Calculations on pyrite-type nickel diselenide in Pa-3, No. 205 with DFT (r2SCAN) yield a net moment of 0.0 μB/atom.

With DFT (r2SCAN), we obtain for monoclinic Bi3SbS6 in C2/m, No. 12 a net moment of 0.0 μB/atom.

With DFT (PBEsol), we obtain for hexagonal FeRu5B12 in P-62m, No. 189 (remark: the magnetic order is undecided) a net moment of 0.0 μB/atom.

Calculations on monoclinic Mn2HF3 in P21/c, No. 14 with r2SCAN+U yield a net moment of 0.0 μB/atom.

With DFT (r2SCAN), we obtain for orthorhombic beryllium diphosphide (BeP2) in C2221, No. 20 a net moment of 0.0 μB/atom.

With hybrid DFT (HSE06), we obtain for monoclinic GaPON2 in C2/m, No. 12 a net moment of 0.0 μB/atom.

With DFT (r2SCAN), we obtain for cubic Co3Ga4 in Im-3m, No. 229 (remark: the magnetic order is undecided) a net moment of 0.0 μB/atom.

With HSEsol, we obtain for monoclinic CuTa3O8 in P21/c, No. 14 a net moment of 0.0 μB/atom.

With DFT (r2SCAN), we obtain for orthorhombic Ba2Ir3Si5 in Ibam, No. 72 a net moment of 0.0 μB/atom.

With r2SCAN+rVV10, we obtain for orthorhombic Cs4Na2Y2(O2)F10 in Immm, No. 71 a net moment of 0.0 μB/atom.

With DFT (r2SCAN), we obtain for tetragonal Y3S4 in I4/mmm, No. 139 a net moment of 0.0 μB/atom.

With r2SCAN+rVV10, we obtain for Ti23MoN25Br12F11 in Pmm2 a net moment of 0.0 μB/atom.